We ran one-shot HSE06 on r²SCAN+rVV10 orbitals and geometries on a free-standing (101) film of 6 cation layers cut from tetragonal (P42/nmc) ZrO2 (indexed on a 3.6 × 3.6 × 5.2 Å cell, bare, doped with 2 In for Zr and 1 O vacancy per 45 Å² cell, dopants in the second cation layer) (remark: the same calculation in r2SCAN+rVV10 missed its lab check; the doped film is only metastable with the dopants in the middle; includes a rearrangement of a face with the dopants in the middle) and found that its In dopant segregation energy referenced to the mid-film position, negative for favorable segregation is -0.423 eV per In.